amorphous In-Ga oxide (In:Ga = 1:5), O atom (bonded to 1 In and 2 Ga; 2.82 Å from the defect) at interstitial H (charge +1; as a hydroxyl; nearest metals Ga at 2.4 Å, Ga at 2.5 Å, Ga at 2.9 Å, In at 3.0 Å and Ga at 3.1 Å) by r2SCAN (remark: such values missed their lab check; a learned potential made the glass; includes a lasting rearrangement of the glass) => ¹⁷O C_Q 4.10 MHz, EFG asymmetry parameter η 0.43